Simulation summary

Compound & Space group & Case & Method & Calculated minimum direct band gap [eV] \\
\hline
Ga2Al5N7 & C2/m & (001) surface, 12.8 Å film & hybrid DFT (HSE06) & 2.984 \\